Computed values

Formula & Space group & System & Functional & Remark & Ionisation energy [eV] \\
\hline
K2NiF4-type Ca$_{2}$SiO$_{4}$ & - & (1 0 0) surface, slab thickness = 7.1 Å & PBEsol+D3(BJ) & - & 4.1 \\
In2ZrI6 & R-3 & sheet, 1 layer & DFT-LDA & - & 5.6 \\
AsP & P3m1 & sheet, 1 layer & r2SCAN+D3(BJ) & doubtful & 6.4 \\
Pb$_{3}$SnSe$_{4}$ & P4/mmm & (1 1 0) surface, slab thickness = 6.1 Å & hybrid DFT (HSE06) & - & 4.6 \\
LaBiO$_{3}$ & R$\bar{3}$ & (0001) surface, slab thickness = 9.9 Å & DFT (r2SCAN) & - & 2.3 \\
InGeTe3 & P-31m & sheet, 1 layer & HSE12 & - & 5.8 \\
LaNb$_{2}$O$_{6}$ & C2/m & (1 1 0) surface, slab thickness = 14.7 Å & BEEF-vdW & - & 4.0 \\
Li2WO4-IV & C2/c & (001) surface, 12.5 Å film & DFT-LDA & - & 7.5 \\